First-principles data

DFT (r2SCAN) predicts that hexagonal MgZr6Bi2 [#189] has an imaginary part of the interband dielectric function at 0.5 eV of 28, an imaginary part of the interband dielectric function at 0.75 eV of 29, an imaginary part of the interband dielectric function at 1 eV of 28, an imaginary part of the interband dielectric function at 1.25 eV of 32, an imaginary part of the interband dielectric function at 1.5 eV of 28 and an imaginary part of the interband dielectric function at 2 eV of 20.